First-principles data

Ta₂Nb₂CuAgAl₁₀ (space group I4/mmm), (001)-plane biaxial strain: +3% by GGA-PBE → E_strain 21.26 meV atom⁻¹, average in-plane stress (tensile positive) 6.804 GPa
tetragonal Ag₂HgI₄, (001)-plane biaxial strain: -1.2% by GGA-PBE → E_strain 0.537 meV atom⁻¹, average in-plane stress (tensile positive) -0.190 GPa
sulvanite-type Cu₃TaSe₄, uniaxial [111] strain of -1.5%, laterally clamped by GGA-PBE → E_strain 1.600 meV atom⁻¹
AuCu3-type YSn₃, under uniaxial strain of -3.6% in the [111] direction by CHGNet 0.3.0 (machine-learned potential) → E_strain -1.680 meV atom⁻¹, uniaxial stress (tension positive) 0.489 GPa
MgZn₂SeTe₂ (space group Imm2), -2.4% biaxial (001) strain at constant perpendicular cell length by PET-OMat-S+D3(BJ) (machine-learned potential) → E_strain 11.02 meV atom⁻¹, average in-plane stress (tensile positive) -2.804 GPa
Co₃NiSi₈ (space group C2/m), (100)-plane biaxial strain: +1.6% by GFN1-xTB (tight binding) → E_strain 4.940 meV atom⁻¹, average in-plane stress (tensile positive) 3.341 GPa
Ta₂NbRu₃ (space group P4/mmm), (001)-plane biaxial strain: -3% by PET-OMAD-S (machine-learned potential) → E_strain 19.54 meV atom⁻¹, average in-plane stress (tensile positive) -7.464 GPa
Al₂PBi (space group R-3m), (0001)-plane biaxial strain: -1.2% by PET-MAD-S 1.6 (machine-learned potential) → E_strain 3.075 meV atom⁻¹, average in-plane stress (tensile positive) -2.027 GPa
ordered Si₀.₃₇₅Ge₀.₆₂₅ (space group Cm), (001)-plane biaxial strain: +1.5% by GFN1-xTB (tight binding) → E_strain 4.068 meV atom⁻¹, average in-plane stress (tensile positive) 1.820 GPa
SrTiO₃ (space group Imma), under uniaxial strain of -0.5% in the [100] direction by RPBE → E_strain 0.276 meV atom⁻¹, uniaxial stress (tension positive) -1.416 GPa
WGeSi (space group I4mm), +1.5% biaxial (001) strain at constant perpendicular cell length by PET-OMAD-S (machine-learned potential) → E_strain 9.147 meV atom⁻¹, average in-plane stress (tensile positive) 6.686 GPa
ordered GaTe₀.₅Se₀.₅ (space group P-3m1), under uniaxial strain of +1.5% in the [1-100] direction by r2SCAN+rVV10 → E_strain 1.469 meV atom⁻¹, uniaxial stress (tension positive) 1.189 GPa